Calculated properties

compound; method; remark; result
CCHCHCCHC_ads on ruthenium (10-11); RPBE//rev-vdW-DF2; the same calculation in rev-vdW-DF2 missed its lab check; E_f (vs. CH4(g), H2(g)) 6.52 eV
Al(CH3)I_ads on molybdenum (110); optB88-vdW//rev-vdW-DF2; "the same calculation in rev-vdW-DF2 missed its lab check; an adsorbate has partly split; a pose with a barely broken bond is lower; some starts fell apart, so it may be short-lived"; formation energy w.r.t. Al(s) + CH4(g) + HI(g) + H2(g) -3.07 eV